DFT results

At the GGA-PBEsol level, the Cd₂HgSeTe₂(010) surface (Cmc2₁) (7.8 Å thick film) shows an ionization potential of 5.30 eV. According to r²SCAN+D4, a sheet of LuSbI6 (C2) (1 layer) has an ionization potential of 6.44 eV. At the DFT-LDA level, the ordered Sn₀.₂Ge₀.₈S₀.₄Te₀.₆(11-20) surface (R3m) (4.1 Å thick film) shows an ionization potential of 4.95 eV. According to r²SCAN, the BeZn₃S₂Se₂(11-20) surface (R3m) (7.6 Å thick film) has an ionization potential of 6.26 eV. According to r²SCAN, the (11-20) surface of Mg4CdTe5 (R3m) (4.6 Å film) has an ionization potential of 6.09 eV. According to rMS-RPBEl, the LaNiBi(110) surface (F-43m) (4.7 Å thick film) has an ionization potential of 3.08 eV. At the HSE level, a thin film exposing the (100) face of Cd₂HgTe₃ (~14 Å thick ({11-20} of the parent hexagonal lattice), outermost Te replaced by Se) shows an ionization potential of 5.81 eV. According to HSE, the ordered ZnS₀.₂Se₀.₄Te₀.₄(010) surface (Cm) (6.1 Å thick film) has an ionization potential of 6.06 eV. At the HSE level, a sheet of NaSnBr3 (Cmc21) (2 layers) shows an ionization potential of 6.79 eV. At the GGA-PBEsol level, the YSc₂N₃(100) surface (Pmmn) (9.7 Å thick film) shows an ionization potential of 2.99 eV. At the rVV10 level, a sheet of AlPS4 (C2/m) (1 layer) shows an ionization potential of 6.33 eV. At the GGA-PBEsol level, a thin film exposing the (100) face of CsHSe (thickness t ≈ 10 Å (ordered-cell indices), Rb substitution at the outermost Cs sites) shows an ionization potential of 4.25 eV. According to DFT-LDA, the Rb₂ZnAsH(010) surface (P2₁/m) (8.4 Å thick film) has an ionization potential of 2.67 eV. At the r²SCAN level, a (110) film of Ba2AuP (about 8 Å thick (on the ordered crystal's own axes)) shows an ionization potential of 2.95 eV. According to DFT-LDA, the Ba₂CaS₃(010) surface (Immm) (12.3 Å thick film) has an ionization potential of 4.03 eV. At the HSEsol level, the CsY₂TlSe₄(11-20) surface (P-6m2) (10.3 Å thick film) shows an ionization potential of 4.57 eV. According to TASK, a Br substitutional on F (site 1 of 3) in a sheet of In₃SeF₇ (1 of 21 replaced) (remark: doubtful) has an ionization potential of 8.01 eV. According to rMS-RPBEl, the (100) surface of ScTaO4 (Pmn21) (5.9 Å film) has an ionization potential of 6.76 eV. At the DFT-LDA level, the ordered Hg₀.₄Zn₀.₆S₀.₈Se₀.₂(100) surface (I-4m2) (5.9 Å thick film) shows an ionization potential of 5.82 eV. According to r²SCAN+rVV10, a two-dimensional (2D) nanosheet of AlIn₂Se₃ (P1) (layer number N = 1) has an ionization potential of 6.22 eV. According to r²SCAN+D3(BJ), a sheet of In3GaSe4 (Cm) (1 layer) (remark: doubtful) has an ionization potential of 6.12 eV. At the vdW-DF2 level, the CaAgAsO₄(100) surface (I-4) (5.6 Å thick film) shows an ionization potential of 6.58 eV. According to r²SCAN, the Ti₂Se₃(10-11) surface (R-3c) (10.3 Å thick film) has an ionization potential of 5.08 eV. According to r²SCAN, the (11-20) surface of SnHgS2 (P-3m1) (9.1 Å film) has an ionization potential of 5.35 eV. According to rVV10, a two-dimensional (2D) nanosheet of ordered ReS₀.₅Se₁.₅ (P-1) (number of layers: 3) has an ionization potential of 5.37 eV. At the GGA-PBEsol level, the (100) surface of Rb2PbO3 (Pnma) (9.1 Å film) shows an ionization potential of 4.14 eV. At the GGA-PBEsol level, the InMnGaF₆(11-20) surface (P312) (5.4 Å thick film) shows an ionization potential of 5.08 eV. At the HISS level, the M-gadolinium niobate(010) surface (16.5 Å thick film) shows an ionization potential of 8.75 eV. At the r²SCAN+rVV10+SOC level, a sheet of TiSn3S2Se6 (Cm) (2 layers) (remark: doubtful) shows an ionization potential of 6.22 eV. According to GGA-PBEsol, the Cd₃SSeTe(010) surface (Cc) (3.8 Å thick film) has an ionization potential of 5.56 eV. According to GGA-PBEsol, the ordered CdS₀.₇₅Se₀.₂₅(010) surface (C2/m) (7.7 Å thick film) has an ionization potential of 5.13 eV. At the r²SCAN+D4 level, a two-dimensional (2D) nanosheet of Ca₂SCl₂ (R-3m) (number of layers: 2) shows an ionization potential of 7.37 eV.